Calculated properties

Ir5Ti (Cmmm), neutral Ir-site vacancy (site 3 of 3), supercell size: 36 atoms, chemical potential limit: Ir-rich | PET-OMat-S (machine-learned potential) | ΔEf: 2.3 eV
Al3CoY3Si2 (P31m), neutral Si-site vacancy, relative to the pure elements, supercell of 27 atoms | GGA-PBEsol | ΔEf: 2.4 eV
Zn6Cd2S5Se3 (P3m1), neutral S-site vacancy (site 3 of 5), relative to the pure elements, supercell of 48 atoms | HSE | ΔEf: 4.1 eV
Bi3Sr7O2 (I4/mmm), neutral O-site vacancy, relative to the pure elements, supercell of 24 atoms | r²SCAN | ΔEf: 6.7 eV